scheelite-type HfGeO4 | r2SCAN | photon energy at which the absorption coefficient reaches 10 μm⁻¹: 5.371 eV | power reflection coefficient at 589 nm: 12.45 % | n at 589 nm: 2.091 | extinction coefficient k at 589 nm: 0.000 | n at 193 nm: 2.636 | extinction coefficient k at 193 nm: 0.412
cubic Rb2MnI6 [Fm-3m, cubic], on the lattice of K2MnI6 | r2SCAN | average nearest-neighbour interatomic distance: 2.998 Å | average distance from the Rb site to its 12 nearest neighbors: 3.975 Å
trigonal Pt3Ni4Ge4 [P3m1, trigonal], +0.8% uniaxial strain along [0001] | r2SCAN | mean lateral strain ε_lat: -0.246 %
orthorhombic SrCuNiP2 [F222, orthorhombic], F222 order | optB88-vdW | electronic DOS in a window of about ±0.4 eV centered on the Fermi energy: 0.338 states/eV per atom
tetragonal Sc2Rh4PbAl [P4/mmm, tetragonal] | PBEsol+SOC (remark: doubtful: it includes the strain energy of another functional's geometry) | E_f: -0.82 eV atom⁻¹
orthorhombic SbGaO3 [Pnma, orthorhombic], on the lattice of SbInO3 | HSE06+BSE | median ħω of optical transitions: 5.993 eV
rhombohedral Sr3Ta2O8 [R-3m, rhombohedral], +2% uniaxial strain along [1-100], other dimensions held | PBEsol | effective mass of electrons: 0.42 m_0
rhombohedral Mo3Co2Cu3 [R32, rhombohedral], on the lattice of Mo3Ir2Cu3 | vdW-DF2 | electronic DOS in a window of about ±0.2 eV centered on the Fermi energy: 0.855 states/eV per atom | DOS spin polarization near EF: -4.42 % | maximum site-projected spin moment: 0.653 μB
monoclinic KCN5O2 [Cc, monoclinic] | r2SCAN (remark: doubtful) | effective mass of electrons: 5.39 m_0
Ti3SbO2 [P-3m1] | r²SCAN+SOC | mean atomic volume: 12.9 Å3/atom
tetragonal Cu2BiScSe4 [I-42m, tetragonal] | LDA | theoretical VBM–CBM gap: 0.71 eV
orthorhombic Ba2CdS3 [Pnma, orthorhombic], +3.6% shear strain between [100] and [001] | HSE06@PBE | theoretical minimum direct energy gap: 3.034 eV